Simulation summary

PbPtTe [P2_13], element: Te by PBEsol, harmonic -> single-axis r.m.s. vibration amplitude of tellurium at 298 K calculated with the PBEsol functional 0.0804 angstrom